Simulation summary

| Compound | Space group | Theory | Remark | Highest-frequency Γ mode without LO–TO splitting [cm-1] |
|---|---|---|---|---|
| AgLiNaSb | F-43m, No. 216 | PET-MAD-S 1.6 (machine-learned potential) | without LO-TO splitting | 256 |